{"formula": "tetragonal Ba2CoPtN", "sg": "P4/mmm", "xc": "DFT (r2SCAN)", "density of states at the Fermi level with spin-orbit coupling [per eV per atom]": 0.22}
{"formula": "orthorhombic La2Ir3Pd2B4", "sg": "Fmmm", "xc": "DFT (r2SCAN)", "density of states at the Fermi level with spin-orbit coupling [per eV per atom]": 0.38}